Computed values

| compound | theory | remark | harmonic heat capacity (500 K) [J/(g K)] | harmonic heat capacity (600 K) [J/(g K)] |
|---|---|---|---|---|
| amorphous Ge$_{0.29}$Sb$_{0.18}$Se$_{0.53}$ | r2SCAN+rVV10 | a learned potential made the glass | 0.289 | 0.291 |